zircon-type LuVO4 in I41/amd, +0.5% uniaxial strain along [110] / r2SCAN meta-GGA / me*: 1.18 m_e
Fe6SnSi in P4/mmm, +1.2% uniaxial strain along [110] / MACE-MPA-0 (machine-learned potential) / energy difference ΔE with respect to the unstrained lattice: 0.517 meV atom⁻¹ / uniaxial stress (tension positive): 1.091 GPa